Task: estimate the harmonic transition-state theory on rev-vdW-DF2 result for the elementary step W(CO)<sub>3</sub>* + * → W(CO)<sub>2</sub>* + CO* on W(110) (remark: this method missed its lab check on barriers; only an estimate, as no saddle converged).
Answer: log10 of the forward rate constant in s⁻¹ (200 °C) 6.8, log10 of the forward rate constant in s⁻¹ (300 °C) 7.9, log10 of the forward rate constant in s⁻¹ (400 °C) 8.7 and log10 of the backward rate constant in s⁻¹ (300 °C, per site at unit coverages) 6.6

Task: estimate the HISS result for an O vacancy with added H near the interface of Al2O3 on GaN(0001) (1.1 Å into the amorphous Al2O3 from interface 2, the N face, (000-1), of GaN against Al2O3) (remark: one site in one model; a metastable level in HSE06; the passivant doesn't stay bonded at the defect; includes a wider rearrangement of the stack; its depth differs with its charge; the same calculation in HSE06 missed its lab check).
Answer: transition level above valence band of GaN (+2/+1) 0.79 eV and transition level above valence band of GaN (0/-1) 3.68 eV

Q: What does rev-vdW-DF2 give for CH3 adsorbed on Al/Co-terminated CoAl(110) precovered with 6.6 CH3 per nm² (0.91 nm² cell)?
A: The net Bader charge on the adsorbate is -0.40 e, the work function change on adsorption is -0.10 eV and the highest harmonic wavenumber of the adsorbate is 2973 cm-1.

Q: What does DFT-r2SCAN give for F interstitial at the C-core 90° Shockley partial dislocation in SiC in F-43m, no. 216 (Burgers vector 1/6⟨112⟩, line along ⟨110⟩, glide plane (111), core structure: glide set, with the double-period reconstruction, one defect per 12.3 Å of line) (remark: this method missed its lab check in Si)?
A: The binding energy to the dislocation (positive if they attract, Fermi level at mid-gap, charge 0 at the core and +1 in the bulk) is 3.32 eV, the binding energy to the dislocation (positive if they attract, charge +1) is 3.12 eV and the binding energy to the dislocation (positive if they attract, charge -1) is 2.34 eV.

Task: estimate the r2SCAN+rVV10 result for the reaction O-H* + Ta(OEt)5 → O-Ta(OEt)4* + EtOH (first ligand exchange) on hydroxylated α-Al2O3(0001), with 15.3 bridging OH per nm² (1.37 nm² cell).
Answer: change in the cell's outward dipole (after the step, with any gaseous product gone, from the surface before the step) 0.41 e Å

Q: What does HSE06 on r2SCAN geometries give for an In atom (bonded to 5 O; 3.20 Å from the defect) (the lower in coupling of 2 such) at interstitial H (charge -1; as H on metal; nearest metals In at 1.8 Å, In at 2.0 Å, In at 3.1 Å, In at 3.2 Å and In at 3.2 Å) in amorphous In2O3 (remark: such values missed their lab check, which had only other elements; a learned potential made the glass; usually not the lowest form at this charge; the sign means little, as η is near 1)?
A: The quadrupole coupling C_Q of ¹¹⁵In is -244 MHz.

Q: What does r2SCAN+rVV10 give for a single Zr adatom on bare InP(110) (remark: this method missed its lab check on barriers; the adatom is metastable, as it's lower once it enters or rearranges the surface; it may sink or react before it hops; it lies within the top layers, so is no ordinary adatom)?
A: The hopping diffusion barrier in the easiest direction is 1.578 eV.

Task: estimate the r2SCAN+rVV10 with HSE06 band edges result for Mg-site C in Mg<sub>3</sub>CdTe<sub>4</sub> in P-43m, no. 215 (ordered phase of the alloy).
Answer: zero phonon line (electron capture at charge +1) 1.76 eV, relaxation energy (electron capture at charge +1) 0.39 eV, mean phonon energy (electron capture at charge +1) 20 meV, lower bound on the Huang Rhys factor (electron capture at charge +1) 19.4, classical barrier to nonradiative capture (electron capture at charge +1) 1.18 eV and emission width at 300 K (electron capture at charge +1) 0.34 eV

Q: What does ωB97M-V//r2SCAN+rVV10 give for the reaction As4(g) → As4* (adsorption of a growth species) on clean InAs(111)B-2×2 (1.92 nm² cell) (remark: not checked against measurements)?
A: The adsorption energy (negative if bound) is -0.63 eV.

Task: estimate the ωB97M-V/SMD//B3LYP-D4 result for the first transition state in the aqueous cleavage of the Ge-Ge bond of Ge(GeH3)2(OH)-GeH3 (a cluster model of germanium) by HF with H3O⁺ (3 further explicit waters, etchant at 1 mol/L, its parts already together, associative path; at this point: Ge-F forms and H transfer) (remark: a structure keeps a stray imaginary mode).
Answer: Ge-Ge Wiberg bond order (bond to the leaving group) 0.97, intrinsic atomic orbital charge on the central Ge 0.39 e, intrinsic atomic orbital charge on the leaving Ge 0.31 e and Ge-F Wiberg bond order (forming bond) 0.17

Q: What does DFT-PBEsol give for the band of the Si-O stretch of OH bonded to Si (the higher in wavenumber of 2 such; 3 modes per cell) at the reacting site before the step O-H* + HfCl4 → O-HfCl3* + HCl on α-quartz SiO2(10-10) with 7.6 vicinal silanols per nm² (1.3 nm² cell) (remark: not checked against measurements; rough, from few k-points)?
A: The infrared intensity (per cell, summed over both in-plane directions) is 110 km/mol.

Q: What does r2SCAN+rVV10 give for the reaction S-S + NH3 → S-NH2 + H-S of one molecule with one S-S bond in non-crystalline GeS<sub>2</sub> (at one 2.06 Å bond picked as typical, with the attacked S bonded to 1 S and 1 Ge, and the leaving S to 1 S and 1 Ge at an angle of 94° to the bond, with the molecule beside it, before it reacts) (remark: a learned potential made the glass; other bonds change too)?
A: The Bader charge of the attacked S is -0.33 e, the Bader charge of the leaving S is -0.36 e, the Bader charge of the molecule's N is -1.25 e and the Bader charge of the transferred H is 0.46 e.

Task: estimate the DFT-r2SCAN result for La on Nb's site in NbC in Fm-3m (remark: not checked against measurements; may not be converged with the cell's size).
Answer: solution energy (against bulk La and bulk Nb) 4.02 eV

Q: What does PW6B95-D3(BJ)//ωB97X-D3(BJ) give for the gas-phase reaction HfCl4 + Si(OH)3(Si(OH)3) → Hf(Si(OH)3)Cl3 + SiCl(OH)3 (second reactant: a molecular model of an oxygen vacancy, which is an Si-Si bond; surface modeled: silica) (remark: not checked against measurements; the saddle lies below the separated products; another of the model's groups binds in the highest saddle, which may lie too low; a lower saddle may exist)?
A: The activation enthalpy at 298 K (from separated reactants, singlet path) is 42.9 kJ/mol.

Q: What does DFT-r2SCAN give for an O atom (bonded to 1 Ga and 2 Zn; 3.14 Å from the defect) (the lower in coupling of 2 such) at an O vacancy (charge 0; the missing O was bonded to 1 Ga and 3 Zn; nearest metals Ga at 1.4 Å, Zn at 1.7 Å, Zn at 1.7 Å, Zn at 2.3 Å and Zn at 3.3 Å) in a-InGaZnO (In:Ga:Zn = 1:1:2) (remark: such values missed their lab check; a learned potential made the glass)?
A: The quadrupole coupling C_Q of ¹⁷O is 4.58 MHz and the field-gradient asymmetry η is 0.30.

Task: estimate the rev-vdW-DF2 result for the TS geometry for migration of atomic hydrogen into the TiSi(210) surface terminated by both Si and Ti (axes b < c < a, 1.0 H atoms/nm², between its most stable site up to 2.15 Å deep and that 2.15 to 4.3 Å deep).
Answer: height of H above the clean surface's top atoms -3.03 Å, distance from H to the nearest Ti 1.71 Å, distance from H to the nearest Si 1.74 Å and Bader charge of H -0.65 e